Simulation summary

Within hybrid DFT (HSE06), a thin film exposing the (001) face of Ge₃Te₄ (about 12 Å thick) is found to have a computed bandgap of 0.0 eV.
Within DFT (LDA), the Te_Cl defect in Cl₆Cs₂TiTl (space group R3̄) (1 in 18) is found to have a computed widest DOS gap near the Fermi level EF of 1.211 eV and a computed occupied-unoccupied gap of 0.000 eV.
A neutral Ge-on-Ti antisite (site 1 of 3) in Ti3GeO8 (space group P2) (24-atom cell, from the pure elements) was studied in DFT-PBEsol, where its defect formation enthalpy ΔHf equals 4.3 eV.
The Bi_Ti defect in Cr3Si-type PtTi₃ (1 in 24) was studied in r²SCAN+SOC, where its substitution energy equals 1.4 eV.
Within optB86b-vdW, AlIr₃RuTa₃ (space group I4/mmm) is found to have an average DOS within approximately ±0.4 eV of the Fermi level of 0.708 states/eV per atom.
Within HISS, Ni₃Pt₄Ta₂(001) (space group C2/m) (22.6 Å film) is found to have a computed bandgap of 0.0 eV.
The (110) surface of NbCoGe (space group F-43m) (18.0 Å film) was studied in HISS, where its electron affinity (EA) equals 4.0 eV.
Within DFT (LDA), a 2D sheet of At₂FLa (space group R3m) (3 layers) (remark: doubtful: the result may have an error that comes from the set-up or the analysis) is found to have an E_vac − E_VBM of 5.9 eV.
Within HSE12, a thin film exposing the (100) face of NiRb₂Sb₂ (about 7 Å thick (on the ordered crystal's own axes)) is found to have a computed minimum direct band gap of 1.897 eV.
Within DFT-PBEsol, the Csᵢ (q = 0) defect in CaCsN₃O₆ (space group R3) (44-atom cell) is found to have a net μ_spin per cell of 1 μ_B and a largest single-site spin moment (m_max) of 0.055 μ_B.
P substituting for S in CuAu-ordered CuInS2 (space group P-4m2) (1 in 16) was studied in hybrid DFT (HSE06), where its computed widest DOS gap near the Fermi level EF equals 1.002 eV and its computed occupied-unoccupied gap equals 0.000 eV. As measured, undoped CuInS2 (chalcopyrite, I-42d) has a band gap of 1.53 eV (300 K).
AsNiO₂ (space group P1) was studied in HSEsol (remark: not the ground state), where its computed widest DOS gap near the Fermi level EF equals 1.737 eV, its computed occupied-unoccupied gap equals 1.737 eV and its largest single-site spin moment (m_max) equals 1.702 μ_B.
The Nb_Ta defect in Al₃RhTa₂ (space group P6₃/mmc) (1 in 12) was studied in DFT-PBEsol, where its substitution energy equals -0.1 eV.
Within hybrid DFT (HSE06), AlTe₂Y₆(101̄0) (space group P6̄2m) (7.1 Å film) is found to have an average DOS within approximately ±0.2 eV of the Fermi level of 0.776 states/eV per atom.
Within vdW-DF-C09, the Po_S defect in In₂S₂Se (space group I4₁md) (1 in 16) (remark: doubtful: it includes the strain energy of another functional's geometry) is found to have a substitution energy of 1.1 eV.
LaMgSn(001) (space group I4/mmm) (8.2 Å film) was studied in DFT-PBEsol, where its average DOS within approximately ±0.2 eV of the Fermi level equals 0.291 states/eV per atom.
Within DFT-PBEsol, BeS₂Zn(010) (space group Pmn2₁) (14.5 Å film) is found to have an electron affinity (EA) of 3.3 eV.
Within DSH+SOC, the Sr_Ba defect (10-fold site) in Ba₂CdS₃ (space group Pnma) (1 in 16) is found to have a computed widest DOS gap near the Fermi level EF of 3.770 eV and a computed occupied-unoccupied gap of 3.770 eV.
Within HISS, the V_N (q = 0) defect in ClH₂HgN (space group Pmma) (40-atom cell) is found to have a computed widest DOS gap near the Fermi level EF of 1.635 eV, a computed occupied-unoccupied gap of 1.166 eV, a net μ_spin per cell of 1 μ_B and a largest single-site spin moment (m_max) of 0.114 μ_B.
Within DFT (r2SCAN), C₄SiTa₂Ti (space group P3m1) is found to have an a-axis length of 3.289 Å and a lattice parameter c of 11.05 Å.
Within PET-OMAD-S (machine-learned potential), C₄Mo₃N₂Ta₃ (space group P2) is found to have an isotropic shear modulus μ (Hill approximation) of 203.1 GPa, a polycrystalline Young's modulus (Hill) of 502.5 GPa, a maximum phonon frequency at Γ (simulation cell) of 664.7 cm⁻¹, an enthalpy of mixing ΔH_mix from the Pmm2 end members TaMoN₂ and TaMoC₂ of -82.3 meV/atom, a Hill-averaged Poisson ratio of 0.237 and a polycrystalline longitudinal sound velocity of 7.028 km s⁻¹.
PtRh4Ni3 (space group Pmm2) was studied in DFT-PBEsol, where its average DOS within approximately ±0.4 eV of the Fermi level equals 1.590 states/eV per atom, its spin polarisation in the vicinity of the Fermi level equals -9.09 % and its largest single-site spin moment (m_max) equals 0.676 μ_B.
Within DFT (r2SCAN), MnN₃Sr₃ (space group P6₃/m) is found to have a magnetization M of 0.3 μB/atom.
Within HSEsol, Ba2MgBi2 (space group Cmc21) is found to have a computed bandgap of 0.9 eV.
A 2D sheet of Br₆Ga₂Ra (space group R3) (2 layers) was studied in r²SCAN+D3(BJ)+SOC, where its cleaving energy equals 0.2 J/m².
Within DFT (LDA), GaInSSe(100) (space group Pmn2₁) (5.8 Å film) is found to have an electron affinity (EA) of 4.9 eV.
AgF₈GaNi₂ (space group Cmmm) was studied in DFT (r2SCAN), where its formation energy per atom equals -2.2 eV atom⁻¹.
Within WC, S₄SbSc₈Ta (space group Amm2) is found to have an average DOS within approximately ±0.4 eV of the Fermi level of 0.785 states/eV per atom.
Within DFT-PBEsol, AlGaIn₂Se₆ (space group P1) is found to have a polycrystalline longitudinal sound velocity of 3.174 km s⁻¹, a transverse sound velocity vt of the polycrystalline aggregate of 1.797 km s⁻¹ and a θD from elastic constants of 199.5 K.
A 2D sheet of MoS₂Te₂W (space group P2/m) (3 layers) was studied in rVV10, where its cleaving energy equals 0.5 J/m².
The Zn_Hg (q = 0) defect (site 2 of 4) in Hg₄MgS₈Zn₃ (space group P3m1) (48-atom cell, from the pure elements) was studied in hybrid DFT (HSE06) (remark: doubtful: it includes the strain energy of another functional's geometry), where its defect formation enthalpy ΔHf equals -1.6 eV.
Within r²SCAN+D3(BJ), the V_Hf (q = 0) defect in H₂HfSe (space group R3m) (32-atom cell, from the pure elements) (remark: doubtful: it includes the strain energy of another functional's geometry) is found to have a defect formation enthalpy ΔHf of 6.8 eV.